1. Rb3Ag2Br7 (space group I4/mmm): r2SCAN+rVV10 color coordinate L* 30, CIE a* 21, CIELAB yellow-blue coordinate b* 27, CIELAB chroma 34
2. Ba2PtZn3Ge4 (space group P-4m2): DFT-r2SCAN color coordinate L* 76, CIE a* -3, CIELAB yellow-blue coordinate b* -5, CIELAB chroma 6
3. La6Mg5Ga (space group Cmmm): DFT-r2SCAN color coordinate L* 81, CIE a* 2, CIELAB yellow-blue coordinate b* 1, CIELAB chroma 2
4. Ca2NiSn8 (space group P4/mmm): DFT-r2SCAN color coordinate L* 90, CIE a* 0.00, CIELAB yellow-blue coordinate b* 4, CIELAB chroma 4
5. CaZn2Al4 (space group Cmmm): DFT-r2SCAN color coordinate L* 87, CIE a* 0.00, CIELAB yellow-blue coordinate b* -1, CIELAB chroma 1
6. SrPt4Tl (space group F-43m): DFT-r2SCAN color coordinate L* 81, CIE a* 2, CIELAB yellow-blue coordinate b* 1, CIELAB chroma 2
7. RuIrP (space group F-43m): DFT-r2SCAN color coordinate L* 74, CIE a* 15, CIELAB yellow-blue coordinate b* 5, CIELAB chroma 15
8. Ca2NiRh (space group R3m): r2SCAN+rVV10 color coordinate L* 74, CIE a* 1, CIELAB yellow-blue coordinate b* -5, CIELAB chroma 5
9. HfZr4Zn3 (space group P4/mmm): DFT-r2SCAN color coordinate L* 79, CIE a* 1, CIELAB yellow-blue coordinate b* 2, CIELAB chroma 2
10. Cu5Ag4 (space group I4/mmm): DFT-r2SCAN color coordinate L* 90, CIE a* 2, CIELAB yellow-blue coordinate b* 7, CIELAB chroma 8
11. Ni2CoS6 (space group C2/m): r2SCAN+rVV10 color coordinate L* 74, CIE a* 2, CIELAB yellow-blue coordinate b* 0.00, CIELAB chroma 2
12. Ca2LaSn (space group P4/mmm): DFT-r2SCAN color coordinate L* 75, CIE a* -4, CIELAB yellow-blue coordinate b* 2, CIELAB chroma 4
13. NiPd2Sb6 (space group P-31m): DFT-r2SCAN color coordinate L* 84, CIE a* -1, CIELAB yellow-blue coordinate b* 1, CIELAB chroma 1
14. Mg2PdAu2 (space group C2/m): DFT-r2SCAN color coordinate L* 87, CIE a* -1, CIELAB yellow-blue coordinate b* 13, CIELAB chroma 13
15. Ca2Au3In (space group Fmmm): DFT-r2SCAN color coordinate L* 79, CIE a* 0.00, CIELAB yellow-blue coordinate b* -6, CIELAB chroma 6
16. ScIr2Ga (space group P4/mmm): DFT-r2SCAN color coordinate L* 79, CIE a* -5, CIELAB yellow-blue coordinate b* 8, CIELAB chroma 10
17. Y2RhGa3 (space group P6_3/mmc): DFT-r2SCAN color coordinate L* 76, CIE a* 1, CIELAB yellow-blue coordinate b* 3, CIELAB chroma 4
18. YScMg (space group Cmcm): DFT-r2SCAN color coordinate L* 81, CIE a* -2, CIELAB yellow-blue coordinate b* 2, CIELAB chroma 3
19. Ti3Ir2Zn (space group P4/mmm): DFT-r2SCAN color coordinate L* 75, CIE a* 2, CIELAB yellow-blue coordinate b* 7, CIELAB chroma 7
20. ZrAsSe (space group Immm): DFT-r2SCAN color coordinate L* 72, CIE a* 0.00, CIELAB yellow-blue coordinate b* 3, CIELAB chroma 3
21. Mo2PtC (space group P-3m1): DFT-r2SCAN color coordinate L* 80, CIE a* 6, CIELAB yellow-blue coordinate b* 8, CIELAB chroma 10
22. Ni4ZnSi (space group C2/m): DFT-r2SCAN color coordinate L* 79, CIE a* 1, CIELAB yellow-blue coordinate b* 10, CIELAB chroma 10
23. Mg6Ag2Ga (space group Immm): DFT-r2SCAN color coordinate L* 93, CIE a* -1, CIELAB yellow-blue coordinate b* 0.00, CIELAB chroma 1
24. YCo2B2 (space group I4/mmm): DFT-r2SCAN color coordinate L* 74, CIE a* 2, CIELAB yellow-blue coordinate b* 9, CIELAB chroma 9
25. LaZn3Ga4 (space group P4/mmm): DFT-r2SCAN color coordinate L* 83, CIE a* -1, CIELAB yellow-blue coordinate b* -2, CIELAB chroma 3
26. Ta5Cr4Ru (space group P4/mmm): DFT-r2SCAN color coordinate L* 78, CIE a* 0.00, CIELAB yellow-blue coordinate b* -1, CIELAB chroma 1
27. ZrAu4 (space group I4/m): DFT-r2SCAN color coordinate L* 78, CIE a* 4, CIELAB yellow-blue coordinate b* 1, CIELAB chroma 5
28. Sr2Rh3CuBi4 (space group P-4m2): r2SCAN+rVV10 color coordinate L* 73, CIE a* 0.00, CIELAB yellow-blue coordinate b* 17, CIELAB chroma 17
29. antiperovskite Ca3AuN: DFT-r2SCAN color coordinate L* 45, CIE a* 15, CIELAB yellow-blue coordinate b* -25, CIELAB chroma 29
30. SrCu2InS4 (space group I-42m): DFT-r2SCAN color coordinate L* 55, CIE a* 2, CIELAB yellow-blue coordinate b* -2, CIELAB chroma 3
31. ScZrAu4 (space group P4/mmm): DFT-r2SCAN color coordinate L* 76, CIE a* -1, CIELAB yellow-blue coordinate b* 0.00, CIELAB chroma 1
32. CaCo2ZnGe2 (space group P-3m1): DFT-r2SCAN color coordinate L* 76, CIE a* 0.00, CIELAB yellow-blue coordinate b* 10, CIELAB chroma 10